First-principles data

compound & space group & method & average Sn-site bond length (2 nearest neighbors) [Å] \\
\hline
Cs4MgCdSn2 & C2/m & r²SCAN & 2.779 \\